Computed values

At the PET-OMAD-S+D3(BJ) (machine-learned potential) level, KNaGa2Te4 (space group I422) shows an elastic constant C44 of 20.72 GPa, a highest zone-centre vibration of the computed cell of 222.5 cm⁻¹, a Poisson's ratio (Hill average) of 0.204, a longitudinal speed of sound in a polycrystal of 3.149 km/s, a transverse speed of sound in a polycrystal of 1.920 km/s and an elastic Debye temperature of 210.9 K.

According to PET-MAD-S 1.6 (machine-learned potential), GaInS3 (space group R3c) has an elastic constant C44 of 6.03 GPa, a Poisson's ratio (Hill average) of 0.410, a longitudinal speed of sound in a polycrystal of 4.505 km/s, a transverse speed of sound in a polycrystal of 1.761 km/s and an elastic Debye temperature of 218.3 K.